Simulation summary

* Mg2SnCdS4 in C2/m, no. 12: PET-MAD-S 1.6 (machine-learned potential) B0 70 GPa
* ScAl2SiNO in R-3m, no. 166: MS2 mean density of states in a window of roughly ±0.4 eV centred on EF 0.472 states/eV per atom
* Ta2SnO6 in C2/m, no. 12, -0.8% isotropic strain within the (001) plane: HSE06 calculated direct band gap 3.674 eV
* UNCl in P4/nmm: LDA magnetic moment per atom 0.7 μB per atom
* Cd3Be5S4Se4 in P3m1, at 4 GPa: HSE06 calculated bandgap energy 1.6 eV
* Nb7Pt in I4/mmm, no. 139: r²SCAN formation enthalpy -0.2 eV per atom
* Yb4Sb2O in I4/mmm, no. 139: r²SCAN+D4 average electron effective mass 0.17 m0
* Hf4CO in I41md: HSE06 formation enthalpy -1.2 eV per atom
* ordered Zr0.75Hf0.25O2 in Pmm2, no. 25, sheared by +3% between the [100] and [010] axes: PET-OMat-S+D3(BJ) (machine-learned potential) strain energy Es 5.247 meV atom⁻¹, shear stress τ 4.962 GPa
* In8Al2P8BiSb in Pm, no. 6, +1% isotropic strain within the (010) plane: HSE06 calculated bandgap energy 0.4 eV
* C2H6Se6 in P21/c, no. 14: rVV10 formation enthalpy 0.3 eV per atom
* Mg2Ta2O7 in C2/m, no. 12: SevenNet-0 (machine-learned potential) B0 99 GPa